Task: estimate the HSE result for SrLaSe₂F [P4/nmm].
Answer: calculated band gap 0.75 eV

Task: estimate the HSE result for Ba₂HfMoO₆ [I4/mmm].
Answer: calculated band gap 0.92 eV

Task: estimate the r²SCAN result for Y₆Si₂PSe₃ [C2/m].
Answer: calculated band gap 0.00 eV

Task: estimate the HSE result for ZnScInTe3 [P21/m].
Answer: calculated band gap 0.85 eV